We ran harmonic transition-state theory on RPBE//rev-vdW-DF2 on the elementary step MoCl5* → MoCl4* + Cl* on NH-covered Mo(110) with 5.3 preadsorbed NH per nm² (A = 1.12 nm²) (remark: the layer rearranges into a higher form than its reference, and a lower one may exist; may be too fast, as any rise to the separated fragments isn't counted; further bonds break past the saddle) and found that its log10 of the reaction probability per collision from the gas (300 °C, if the layer doesn't block it) is 0.0.

When the reaction N2H4* → NH2NH* + H* on Ru(0001) precovered with 0.6 cymene per nm² (1.59 nm² cell, cymene: p-cymene) is calculated with harmonic transition-state theory on r²SCAN+rVV10//rev-vdW-DF2 (remark: the same calculation in rev-vdW-DF2 missed its lab check on clean surfaces' barriers; any barrier to entering the layer is left out), the log10 of the reaction probability per collision from the gas (300 °C, if the layer doesn't block it) is 0.0.